{"formula": "LuLi3I6", "sg": "C2", "xc": "r2SCAN+rVV10", "calculated energy band gap [eV]": 3.74}
{"formula": "Ba2P7I", "sg": "P2_1/m", "xc": "HSE06", "calculated energy band gap [eV]": 1.56}